Calculated properties

* AlTaO4 [I41md]: r2SCAN one-dimensional rms displacement of Al atoms at 298 K 0.062 angstrom, one-dimensional rms displacement of Ta atoms at 298 K 0.056 angstrom, one-dimensional rms displacement of O atoms at 298 K 0.066 angstrom
* Mg2AsN3 [Cmc21]: r2SCAN one-dimensional rms displacement of Mg atoms at 298 K 0.075 angstrom, one-dimensional rms displacement of As atoms at 298 K 0.055 angstrom, one-dimensional rms displacement of N atoms at 298 K 0.071 angstrom
* Cr2Se3 [P-31c]: r2SCAN one-dimensional rms displacement of Cr atoms at 298 K 0.079 angstrom, one-dimensional rms displacement of Se atoms at 298 K 0.083 angstrom
* Ba2AgAlS4 [P21/c]: r²SCAN+rVV10 one-dimensional rms displacement of Ag atoms at 298 K 0.140 angstrom, one-dimensional rms displacement of Ba atoms at 298 K 0.114 angstrom, one-dimensional rms displacement of Al atoms at 298 K 0.097 angstrom, one-dimensional rms displacement of S atoms at 298 K 0.120 angstrom
* CaLa2Te4 [I-42d]: r²SCAN+rVV10 one-dimensional rms displacement of Ca atoms at 298 K 0.133 angstrom, one-dimensional rms displacement of La atoms at 298 K 0.099 angstrom, one-dimensional rms displacement of Te atoms at 298 K 0.100 angstrom
* Y3Fe2Al3O12 [Ia-3d]: r²SCAN+U one-dimensional rms displacement of Y atoms at 298 K 0.063 angstrom, one-dimensional rms displacement of Fe atoms at 298 K 0.061 angstrom, one-dimensional rms displacement of Al atoms at 298 K 0.060 angstrom, one-dimensional rms displacement of O atoms at 298 K 0.070 angstrom
* sodalite-type Cd4Al6O12Te: r2SCAN one-dimensional rms displacement of Cd atoms at 298 K 0.098 angstrom, one-dimensional rms displacement of Al atoms at 298 K 0.077 angstrom, one-dimensional rms displacement of O atoms at 298 K 0.097 angstrom, one-dimensional rms displacement of Te atoms at 298 K 0.102 angstrom
* Ca2Mn3O8 [C2/m]: r²SCAN+U one-dimensional rms displacement of Ca atoms at 298 K 0.073 angstrom, one-dimensional rms displacement of Mn atoms at 298 K 0.059 angstrom, one-dimensional rms displacement of O atoms at 298 K 0.074 angstrom
* BaAg6O4 [Pnna]: r2SCAN one-dimensional rms displacement of Ag atoms at 298 K 0.151 angstrom, one-dimensional rms displacement of Ba atoms at 298 K 0.119 angstrom, one-dimensional rms displacement of O atoms at 298 K 0.144 angstrom
* YZnPO [R-3m]: r2SCAN one-dimensional rms displacement of Y atoms at 298 K 0.069 angstrom, one-dimensional rms displacement of Zn atoms at 298 K 0.092 angstrom, one-dimensional rms displacement of P atoms at 298 K 0.077 angstrom, one-dimensional rms displacement of O atoms at 298 K 0.078 angstrom
* ordered Sr0.5Ca1.5Si [Pmc21]: r2SCAN one-dimensional rms displacement of Sr atoms at 298 K 0.114 angstrom, one-dimensional rms displacement of Ca atoms at 298 K 0.117 angstrom, one-dimensional rms displacement of Si atoms at 298 K 0.106 angstrom
* SrPd3O6 [Cmmm]: r2SCAN one-dimensional rms displacement of Sr atoms at 298 K 0.078 angstrom, one-dimensional rms displacement of Pd atoms at 298 K 0.056 angstrom, one-dimensional rms displacement of O atoms at 298 K 0.072 angstrom
* pyroxene CaZnGe2O6: r2SCAN one-dimensional rms displacement of Ca atoms at 298 K 0.086 angstrom, one-dimensional rms displacement of Zn atoms at 298 K 0.081 angstrom, one-dimensional rms displacement of Ge atoms at 298 K 0.068 angstrom, one-dimensional rms displacement of O atoms at 298 K 0.087 angstrom
* MnAsSe4 [C2/m]: r²SCAN+rVV10 one-dimensional rms displacement of Mn atoms at 298 K 0.104 angstrom, one-dimensional rms displacement of As atoms at 298 K 0.114 angstrom, one-dimensional rms displacement of Se atoms at 298 K 0.113 angstrom
* CaZnCo2F8 [Cmmm]: r²SCAN+U one-dimensional rms displacement of Ca atoms at 298 K 0.102 angstrom, one-dimensional rms displacement of Zn atoms at 298 K 0.090 angstrom, one-dimensional rms displacement of Co atoms at 298 K 0.087 angstrom, one-dimensional rms displacement of F atoms at 298 K 0.124 angstrom
* ZnBeSe2 [P-4m2]: r2SCAN one-dimensional rms displacement of Zn atoms at 298 K 0.100 angstrom, one-dimensional rms displacement of Be atoms at 298 K 0.101 angstrom, one-dimensional rms displacement of Se atoms at 298 K 0.084 angstrom
* Ti7SiN8 [Fm-3m]: r2SCAN one-dimensional rms displacement of Ti atoms at 298 K 0.059 angstrom, one-dimensional rms displacement of Si atoms at 298 K 0.060 angstrom, one-dimensional rms displacement of N atoms at 298 K 0.059 angstrom
* NaBa3TaO6 [R-3c]: r2SCAN one-dimensional rms displacement of Na atoms at 298 K 0.108 angstrom, one-dimensional rms displacement of Ba atoms at 298 K 0.085 angstrom, one-dimensional rms displacement of Ta atoms at 298 K 0.065 angstrom, one-dimensional rms displacement of O atoms at 298 K 0.095 angstrom
* SrSb2F12 [P-1]: r²SCAN+rVV10 one-dimensional rms displacement of Sr atoms at 298 K 0.124 angstrom, one-dimensional rms displacement of Sb atoms at 298 K 0.099 angstrom, one-dimensional rms displacement of F atoms at 298 K 0.134 angstrom
* ZnNiCoF6 [P-31c]: r²SCAN+U one-dimensional rms displacement of Zn atoms at 298 K 0.084 angstrom, one-dimensional rms displacement of Ni atoms at 298 K 0.073 angstrom, one-dimensional rms displacement of Co atoms at 298 K 0.082 angstrom, one-dimensional rms displacement of F atoms at 298 K 0.095 angstrom
* Hg3AsSe4Br [P63mc]: r²SCAN+rVV10 one-dimensional rms displacement of Hg atoms at 298 K 0.177 angstrom, one-dimensional rms displacement of As atoms at 298 K 0.128 angstrom, one-dimensional rms displacement of Se atoms at 298 K 0.132 angstrom, one-dimensional rms displacement of Br atoms at 298 K 0.154 angstrom
* B3 MgSe: r²SCAN+rVV10 one-dimensional rms displacement of Mg atoms at 298 K 0.123 angstrom, one-dimensional rms displacement of Se atoms at 298 K 0.115 angstrom
* half-Heusler ZrNiBi: r2SCAN one-dimensional rms displacement of Zr atoms at 298 K 0.087 angstrom, one-dimensional rms displacement of Ni atoms at 298 K 0.092 angstrom, one-dimensional rms displacement of Bi atoms at 298 K 0.080 angstrom
* half-Heusler LiZnSb: r2SCAN one-dimensional rms displacement of Li atoms at 298 K 0.149 angstrom, one-dimensional rms displacement of Zn atoms at 298 K 0.117 angstrom, one-dimensional rms displacement of Sb atoms at 298 K 0.101 angstrom